Computed values

* Sc2GeSiO7 (No. 8), at 12 GPa: PBE0 theoretical band gap 7.55 eV
* La2RuMnO6 (Fm-3m): DFT (PBE) density of states within about 0.2 eV of the Fermi level 0.288 states/eV per atom, spin polarisation near the Fermi level -24.43 %, largest spin moment on one atom 2.794 μB